Simulation summary

2H-SiC in P63mc, Cu substituting for Si, 1 in 36 by DFT (PBEsol) (remark: doubtful: the moment doesn't fit the electron count, so bands are partly filled on this k-mesh) => net spin moment of the cell 1.222 μB, largest spin moment on one atom 0.255 μB
monoclinic V6C5(110) in C2/m, no. 12, 4.2 Å thick layer by hybrid DFT (HSE06) => work function 3.2 eV
InAl3N2As2 in P3m1, (11-20) surface, 3.6 Å film by DFT (PBEsol) => electron affinity 3.6 eV
CuC2NH2Br in P-1, no. 2, two-dimensional (2D) nanosheet, number of layers: 1 by DFT (PBEsol) => ionization potential 4.4 eV